K3MnO4 (I-42m): calculated and measured properties

Lattice constant a. Calculations give 6.528 Å with HSE06. In the lab it is 5.9 Å (β, powder, X-ray diffraction).

Lattice constant c. Calculations give 7.015 Å with HSE06. In the lab it is 8.01 Å (β, powder, X-ray diffraction).